Simulation summary

At the DFT (PBEsol) level, a neutral Ge-site vacancy (V(Ge)) (next to 4 Si) in Ge3Si4C3 (Cm) (pure-element reservoirs, 30-atom supercell) (remark: doubtful: two programs disagree under PBEsol) shows a formation energy of -0.36 eV.
At the SevenNet-l3i5 (machine-learned potential) level, a neutral Pt vacancy (site 2 of 2) in HfPt3Se8 (P-3m1) (36-atom cell, from the pure elements) (remark: doubtful: it includes the strain energy of another functional's geometry) shows a formation energy of 1.80 eV.
At the GAM level, a neutral Ge-site vacancy (V(Ge)) in a sheet of CuGeO3 (pure-element reservoirs, 30-atom supercell) (remark: not the ground state; doubtful: it includes the strain energy of another functional's geometry) shows a formation energy of 7.85 eV.
At the SCAN level, a neutral Mo-site vacancy (V(Mo)) (site 2 of 2) in W3Mo4 (I4/mmm) (35-atom supercell, Mo-rich conditions) (remark: doubtful: it includes the strain energy of another functional's geometry) shows a formation energy of 3.56 eV.
According to HSE06 hybrid DFT, a neutral Pt interstitial in Sr8PtBi5 (I-4) (28-atom cell, from the pure elements) (remark: doubtful: it includes the strain energy of another functional's geometry) has a formation energy of -0.95 eV.
According to MS-B86bl, a neutral Al-site vacancy (V(Al)) in Ca2AlGeP (P21/m) (pure-element reservoirs, 30-atom supercell) (remark: doubtful: it includes the strain energy of another functional's geometry) has a formation energy of 1.85 eV.
According to HSE06 hybrid DFT, a neutral Sr vacancy in SrPt4Ga2 (P42/mnm) (28-atom cell, from the pure elements) (remark: doubtful: it includes the strain energy of another functional's geometry) has a formation energy of 2.79 eV.
At the r2SCAN+D3(BJ)-ATM level, a neutral In-on-Se antisite (next to 3 In) in InGaSSe (R3m) (32-atom cell, from the pure elements) (remark: doubtful: it includes the strain energy of another functional's geometry) shows a formation energy of 2.97 eV.